Calculated properties

crystal	symmetry	system	functional	remark	result
amorphous Ga2O3	-	O atom (bonded to 3 Ga; 2.75 Å from the defect) at an O vacancy holding one H (charge +1; as H on metal; the missing O was bonded to 3 Ga; nearest metals Ga at 1.7 Å, Ga at 1.9 Å, Ga at 2.8 Å, Ga at 2.9 Å and Ga at 3.2 Å)	r2SCAN	such values missed their lab check; a learned potential made the glass	¹⁷O quadrupole coupling C_Q (eQV_zz/h) 5.70 MHz; asymmetry ηQ of the quadrupole coupling tensor 0.48
the gas-phase dissociation BMe3(NHMe2) → BMe2(NHMe2) + CH3	-	-	ωB97M-V//ωB97X-D3(BJ)	not checked against measurements	bond dissociation energy D_0 4.18 eV
AlF₃* dissociation to AlF₂* + F* on the RuAl(110) surface exposing both Al and Ru	-	-	harmonic transition-state theory on RPBE//rev-vdW-DF2	-	log10 of the rate constant of the forward reaction in s⁻¹ at 200 °C 6.3; log10 of the rate constant of the forward reaction in s⁻¹ at 300 °C 7.5; log10 of the rate constant of the forward reaction in s⁻¹ at 400 °C 8.4; lg(k_rev/s⁻¹) at 300 °C, site-normalised, unit coverages 11.3; log10 of the reactive sticking coefficient at 300 °C -0.9
hexagonal La₂O₃	-	Ge atom occupying a La lattice site, spin-polarized, total moment 1 μB at charge state 0 and 0 μB at charge state -1, not the lowest-energy structure but a metastable one at charge state 0	HISS	one charge is never the lowest (negative U)	mass-weighted structural difference ΔQ = (Σ mi ΔR_i²)^½ between charge states 0 and -1 2.94 amu^½ Å; largest single-atom relaxation between charge states 0 and -1 0.30 angstrom
aminated monoclinic HfO2(001), with 3.8 bridging NH2 and 3.8 bridging OH per nm²	-	band of the Hf-N stretch of NH bonded to three Hf (mixed with the antisymmetric Hf-O stretch of O bonded to three Hf; skeletal bend at Hf bonded to N and five O; the lower in wavenumber of 2 such; one mode per cell) at the reacting site after the step N-H* + HfCl4 → N-HfCl3* + HCl, 1.1 nm² cell	rev-vdW-DF2	not checked against measurements; the product may have lower forms; less sure, as it couples to atoms that were held	IR intensity per cell with the field normal to the surface 7.5 km/mol
amorphous In-Zn-O with In:Zn = 5:1	-	In atom (bonded to 6 O; 2.86 Å from the defect) at interstitial H (charge -1; as a hydroxyl; nearest metals In at 2.5 Å, In at 2.5 Å, In at 2.6 Å, In at 2.9 Å and In at 2.9 Å)	r2SCAN	such values missed their lab check, which had only other elements; a learned potential made the glass; the structure isn't a minimum in HSE06; it may ionize in a larger cell; metals trap two of the electrons, and in HSE06 such forms are almost never as stable as charge +1; includes a lasting rearrangement of the glass	QCC C_Q for In-115 391 MHz; asymmetry ηQ of the quadrupole coupling tensor 0.58
a single Nb adatom at a close-packed step of V(110)	-	-	PBEsol	the same calculation in r2SCAN+rVV10 missed its lab check on barriers	migration barrier on the upper terrace, by hopping 0.140 eV; migration barrier along the step bottom, by hopping 0.193 eV; descent saddle-point energy for the hop mechanism, relative to the upper-edge adsorption site 1.374 eV; additional step-edge barrier for hopping down, taken as descent saddle energy minus terrace saddle energy 1.235 eV; step-descent barrier by exchange, from the upper step edge 0.121 eV; ESB for descent by exchange (descent transition state relative to terrace transition state) -0.018 eV
rhombohedral BaTiO3	R3m	Cd on Ti's site	HSE06	-	closest cadmium–oxygen distance, charge state 0 2.19 angstrom; Δr(Cd) from the lattice site, q = 0 0.17 angstrom; closest cadmium–oxygen distance, charge state -2 2.21 angstrom; Δr(Cd) from the lattice site, q = -2 0.13 angstrom
hafnium zirconium oxide (HfZrO₄)	Pc	complex of the O vacancy and a H interstitial defect, O position, neighbour shell 2 Hf + 2 Zr averaging 2.19 Å, spin moment 0 μB at q = -1, 1 μB at q = -2, metastable at q = -2	HSE06	such energies were too low in their lab check	vertical optical ionization energy, electron to the conduction band, initial charge state -2 1.14 eV
antiparallel bilayer of CdI2-type ZnCl2 on GaS sliding from AbbA BaC to AbbA CbA stacking	-	site letters run upward, cations lowercase and anions uppercase, layers constrained to equal in-plane lattice constants	LDA	not checked against measurements; the LDA lacks long-range dispersion	interlayer binding energy (in AbbA BaC stacking) 7.56 meV/Å²
dissociation of adsorbed CH₂C(CH₂)NH₂ into adsorbed CH₂C(CH₂)NH and H on Ni/Si-terminated NiSi(010) (b < a < c setting)	-	-	harmonic transition-state theory on r2SCAN+rVV10//rev-vdW-DF2	the same calculation in rev-vdW-DF2 missed its lab check on barriers	log10 of the rate constant of the forward reaction in s⁻¹ at 200 °C 5.3; log10 of the rate constant of the forward reaction in s⁻¹ at 300 °C 6.6; log10 of the rate constant of the forward reaction in s⁻¹ at 400 °C 7.5; lg(k_rev/s⁻¹) at 300 °C, site-normalised, unit coverages 1.9
isolated Ag adatom on Ir(111) under 1.5% biaxial tensile strain	-	-	r2SCAN+rVV10	the program warned about an electronic state	shortest adatom–Ir bond length at the saddle point of the hop with the lowest activation energy 2.65 angstrom; adatom z coordinate at the saddle point of the easiest hop, with the clean surface's topmost atom at z = 0 2.23 angstrom; Bader partial charge at the lowest-barrier hop's transition state 0.25 e; magnitude of the adatom's Hirshfeld spin moment at the transition state of the lowest-barrier hop 0.00 Bohr magnetons
zinc-blende AlAs	F-43m	vacancy of Al, net spin 2 μB at charge +1 and 3 μB at charge 0, in a metastable form at charge +1	HSE06	the same atoms are lower as another defect; may be a broken-symmetry spin state; the spin is unsure	transition level ε(+/0) measured from the VBM 0.04 eV; transition level ε(+/0) measured down from the CBM 2.05 eV
rock salt AlN with B on 4.17% of the cation sites and Y on 4.17% of the cation sites	-	stress-free, one quasi-random Al44B2Y2N48 cell	r2SCAN	not checked against measurements	a lattice parameter 4.097 angstrom
the reaction PF3* → PF2* + F* on Rh(100)	-	-	harmonic transition-state theory on r2SCAN+rVV10//rev-vdW-DF2	the same calculation in rev-vdW-DF2 missed its lab check on barriers	log10 of the rate constant of the forward reaction in s⁻¹ at 200 °C 2.8; log10 of the rate constant of the forward reaction in s⁻¹ at 300 °C 4.5; log10 of the rate constant of the forward reaction in s⁻¹ at 400 °C 5.8; lg(k_rev/s⁻¹) at 300 °C, site-normalised, unit coverages 3.5; log10 of the reactive sticking coefficient at 300 °C 0.0
sapphire (Al₂O₃)	-	complex of a C atom occupying an Al lattice site and a F atom occupying an O lattice site, charge +3, C1 symmetry, local vibrational mode: the 2nd highest of 3	r2SCAN	its lab check passed, but had no case like this	Δω_harm (¹²C→¹³C at defect C) -40.6 1/cm; change in harmonic vibrational frequency on ¹⁸O labelling of one ¹⁶O lying 1.30 Å from the C of the defect -10.1 1/cm